Calculated properties

According to DD-RSH-CAM, a bismuth substitutional on phosphorus (BiP) in zinc-blende AlP (F-43m) has a highest stable charge q of 1 e and a lower limit of the stable charge states of 0.00 e.
At the DD-RSH-CAM level, interstitial ruthenium (Ru_i) in cubic InAl3As4 (P-43m) (alloy with an ordered atomic arrangement) (remark: a lower state may be missing; this method missed its lab check) shows a highest stable charge q of 2 e and a lower limit of the stable charge states of 0.00 e.
At the r2SCAN+rVV10 with HSE06 band edges level, Ga on Pb's site in galena (PbS) (Fm-3m) (remark: this method missed its lab check) shows a highest stable charge q of 1 e and a lower limit of the stable charge states of -1 e.
At the HSE06 level, a beryllium substitutional on hafnium (BeHf) in 1T-HfS2 (remark: a further charge may be stable) shows a highest stable charge q of 0.00 e and a lower limit of the stable charge states of -2 e.